Simulation summary

WMoS4 (Pmma, orthorhombic), two-dimensional crystal, thickness 1 layer; rev-vdW-DF2; ionization potential 5.86 eV
Li4PH(0 0 1) slab (I4_1/a, tetragonal), 6.0 Å thick film; HSE06@PBE; ionization potential 3.85 eV
GaAlO3(11-20) slab (R3c, rhombohedral), 4.9 Å thick film; GGA-PBE; ionization potential 6.80 eV
Bi2Sb2Se3Te3 (Pm, monoclinic), two-dimensional crystal, 2-layer; HSEsol (remark: doubtful); ionization potential 5.78 eV
alpha-germanium(II) telluride(11-20) slab, 8.5 Å thick film; DFT-LDA; ionization potential 4.81 eV
disilicon dinitride oxide(0 1 0) slab (Cmc2_1, orthorhombic), 11.0 Å thick film; HSE06@PBE; ionization potential 7.52 eV
gallium monoselenide, Va_Se^{×} center in a sheet, biaxial strain ε_∥ = +2%, cell size 36 atoms; PBE+D3; ionization potential 5.46 eV
CdI2-type platinic oxide, two-dimensional crystal, 4-layer; rev-vdW-DF2; ionization potential 7.19 eV
YSc2In3N6(1 0 0) slab (C2/m, monoclinic), 13.9 Å thick film; r²SCAN; ionization potential 4.41 eV
Mo2S3Se (Cm), sheet, 2 layers; HSE06@PBE (remark: doubtful); ionization potential 5.88 eV
InGaAsSb (Pmm2), (010) surface, 11.0 Å film; HSEsol; ionization potential 4.85 eV
In3Sb3SeS5Te3, sheet; DFT-LDA (remark: doubtful); ionization potential 6.08 eV
W2Se3S (Cm, monoclinic), two-dimensional crystal, 2-layer; r²SCAN (remark: doubtful); ionization potential 4.86 eV
indium monophosphide(1 1 0) slab, 16.8 Å thick film; optB86b-vdW; ionization potential 5.30 eV [lab value: ionisation energy 5.69 eV (zincblende, (110) face, 300 K, photoemission)]
In2Ga2AlP5(11-20) slab (R3m, rhombohedral), 7.9 Å thick film; DFT-LDA; ionization potential 5.53 eV
Ga6P3Sb2As (C2), (100) surface, 12.3 Å film; PBE+D3(BJ); ionization potential 4.77 eV
wurtzite AlN (P63mc), (11-20) surface, 7.8 Å film; HSE; ionization potential 6.49 eV [lab value: AlN (P63mc): ionisation energy 9.5 eV (air-exposed epitaxial film, unchanged after sputter and anneal, synchrotron ARUPS)]
magnesium monoxide(0 0 1) slab, 17.0 Å thick film; HSE; ionization potential 6.40 eV [lab value: MgO (Fm-3m): ionisation energy 6.7 eV (MIES)]
CuGaSSe(0 1 0) slab (Cc, monoclinic), 11.5 Å thick film; GGA-PBE; ionization potential 5.21 eV
Mg4ZnO5(0 0 1) slab (Immm, orthorhombic), 14.9 Å thick film; GGA-PBEsol; ionization potential 4.65 eV
Bi4Sb2Te4S5, two-dimensional crystal; vdW-DF-C09; ionization potential 5.50 eV
GaAl2As3(11-20) slab (P3m1, trigonal), 10.1 Å thick film; DFT-LDA; ionization potential 5.39 eV
alpha-Sn (Fd-3m), (001) surface, 8.3 Å film, hydrogen-capped; GGA-PBE; ionization potential 5.04 eV
monoclinic InGaO3 (C2/m), (100) surface, 6.5 Å film; HSE06@PBE; ionization potential 8.07 eV
RhF3 (R-3c), (11-20) surface, 12.2 Å film; BLYP; ionization potential 6.64 eV
In2GaAs3 (P3m1), (11-20) surface, 8.4 Å film; DFT-LDA; ionization potential 5.01 eV
GeSe2 (Fdd2), (010) surface, 16.1 Å film; PW91; ionization potential 5.78 eV
SrBiS2F (P4/nmm, tetragonal), two-dimensional crystal, thickness 1 layer; DFT-LDA; ionization potential 5.42 eV
θ-aluminium oxide(1 0 0) slab (C2/m, monoclinic), 5.8 Å thick film; HSEsol; ionization potential 8.32 eV
InGaAlAs3(1 0 0) slab (Imm2, orthorhombic), 8.2 Å thick film; PBEsol+D3; ionization potential 5.02 eV
MoW2S6 (Cm, monoclinic), two-dimensional crystal, thickness 1 layer; r2SCAN+D3(BJ); ionization potential 5.98 eV
Cu3In2AlO6, thin film exposing the (100) face, thickness ≈ 14 Å, indices referred to the ordered cell; optB86b-vdW; ionization potential 5.89 eV